According to HSE06 ΔSCF, an Al atom (bonded to 4 O at 1.67 to 1.89 Å; 2.7 Å from the defect's centre; 4.1 Å into the amorphous Al2O3 from the interface) at an O vacancy with added N (charge +5; 1.8 Å into the amorphous Al2O3 from the interface) in a stack of Al<sub>2</sub>O<sub>3</sub> on InGaZnO<sub>4</sub> (both amorphous) (remark: atoms' shifts narrowly missed their lab check; one small model of the interface; includes a wider rearrangement of the stack; an unsure alignment; atoms move off their sites; the frozen core made Al's shifts 12% off in test molecules) has an Al 2p binding energy shift relative to the average inside the defect-free amorphous Al<sub>2</sub>O<sub>3</sub> of 1.32 eV. At the PBEsol on HSE06 geometries level, the hafnium–yttrium complex (HfZr–YZr) in monoclinic zirconia [P2<sub>1</sub>/c] (charge +1, spin 1, about C1 symmetry, nucleus: Zr with 7 O at 2.09 to 2.18 Å, 2.18 Å from the atom with the most spin) (remark: the isotropic part is numerically unsure by about 3 MHz; the isotropic part lacks core polarization) shows a ⁹¹Zr isotropic hyperfine coupling constant of 9.11 MHz.